Calculated properties

DFT (r2SCAN) predicts that Mn₂Ge [P6₃/mmc, No. 194] has a bulk modulus B0 of 87 GPa.

hybrid DFT (HSE06) predicts that Na₂ZnP₂O₇ (sodium zinc diphosphate) [P4₂/mnm, No. 136] has a calculated band gap of 6.11 eV.

hybrid DFT (HSE06) gives LiReO₄ (lithium rhenate(VII)) [P1̄, No. 2] a calculated Eg (direct) of 5.48 eV.

DFT (r2SCAN) predicts that Y₂ReO₆ [P4₂/mnm, No. 136] has a maximum atomic magnetic moment μ_max of 0.43 μB, a magnetization of 0.10 T and a min(E_non-FM) − EFM of 6 meV per magnetic atom.

DFT (r2SCAN) predicts that Ru₂MnIn [I4/mmm, No. 139] has a ΔHf of -0.01 eV per atom.

DFT (r2SCAN) gives the (10-1) surface of Mg4ZrN4 [P-1] a specific surface energy of 1.29 J m⁻².

DFT (r2SCAN) gives Ag₁₂Mo₄O₁₇ [P2/m, No. 10] a shear elastic modulus of 13 GPa and a Young modulus of 38 GPa.

DFT (r2SCAN) predicts that Ta₂N₃ [P4̄m2, No. 115] has a ΔHf of -1.25 eV per atom.

DFT (r2SCAN) predicts that Mn5Ge3 [P63/mcm] has a calculated density of 7.30 g cm⁻³, an energy relative to the most stable decomposition products of -32 meV per atom, a cohesive energy of 3.67 eV per atom and an electronic density of states at the Fermi level N(EF) of 0.41 per eV per atom.

r2SCAN+rVV10 gives NaZrAl₄Si [P4/nmm, No. 129] (spin polarisation off) a cell volume per atom of 18.5 Å³ per atom.

r2SCAN+rVV10 predicts that Cs₂ZnTe₂ [C2/m, No. 12] has a shear elastic modulus of 6 GPa and a Young modulus of 16 GPa.

hybrid DFT (HSE06) predicts that Sr₂SnO₄ (distrontium stannate) [P4₂/ncm, No. 138] has a ΔHf of -2.44 eV per atom.